First-principles data

- Hf2CoPd3Si4 (C222, no. 21): DFT-PBE density of states within about 0.2 eV of the Fermi level 0.480 states/eV per atom, spin polarisation near the Fermi level 7.43 %, largest spin moment on one atom 0.691 μB
- α-WSi2: DFT-PBE density of states within about 0.2 eV of the Fermi level 0.091 states/eV per atom
- HfSnS4 (Cmmm, no. 65), (001) biaxial strain, ε∥ = +2%, ε⊥ = 0: DFT-PBE (remark: doubtful) density of states within about 0.2 eV of the Fermi level 0.075 states/eV per atom
- MnFeO3 (R3c): DFT-PBEsol (remark: not the ground state; doubtful) density of states within about 0.2 eV of the Fermi level 0.514 states/eV per atom, spin polarisation near the Fermi level -56.78 %
- ordered In0.75Al0.25 (P-6m2, no. 187): DFT (LDA) density of states within about 0.2 eV of the Fermi level 0.450 states/eV per atom, mean Fermi velocity 10.92 10⁵ m/s
- CsCl-type ScAg: DFT-r2SCAN density of states within about 0.2 eV of the Fermi level 0.704 states/eV per atom, mean Fermi velocity 5.282 10⁵ m/s, shear modulus (Hill average) 36.50 GPa, Young's modulus (Hill average) 96.37 GPa, elastic constant C11 121.3 GPa, elastic constant C12 73.35 GPa
- RuPd2Ni3Si3 (Amm2, no. 38): DFT-PBEsol density of states within about 0.2 eV of the Fermi level 0.463 states/eV per atom
- ordered Ta0.25Nb0.75As0.25P0.75 (Pmm2, no. 25), -0.75% axial strain in the [100] direction: DFT-PBEsol (remark: doubtful) density of states within about 0.2 eV of the Fermi level 0.121 states/eV per atom
- Ga3Pb (Pm-3m, no. 221): WC (remark: doubtful) density of states within about 0.2 eV of the Fermi level 0.349 states/eV per atom, mean Fermi velocity 12.89 10⁵ m/s
- Bi3P4, 2D slab, in the Bi3Se4 lattice: DFT-PBE density of states within about 0.2 eV of the Fermi level 0.786 states/eV per atom
- ordered Ta0.5Nb0.5O2 (Cmmm, no. 65): PBEsol+U density of states within about 0.2 eV of the Fermi level 0.461 states/eV per atom
- Sn (R-3, no. 148): revPBE density of states within about 0.2 eV of the Fermi level 0.218 states/eV per atom
- A15 Nb3Al (Pm-3n): optB88-vdW density of states within about 0.2 eV of the Fermi level 1.491 states/eV per atom
- MnCoS (F-43m, no. 216): WC density of states within about 0.2 eV of the Fermi level 0.615 states/eV per atom, mean Fermi velocity 2.495 10⁵ m/s, spin polarisation near the Fermi level 98.96 %, largest spin moment on one atom 3.207 μB
- alpha-MoSi2, (110) biaxial strain, ε∥ = +2%, ε⊥ = 0: AM05 density of states within about 0.2 eV of the Fermi level 0.098 states/eV per atom
- Cu2Sb (P4/nmm, no. 129), -1.5% axial strain in the [110] direction: vdW-DF2 density of states within about 0.2 eV of the Fermi level 0.377 states/eV per atom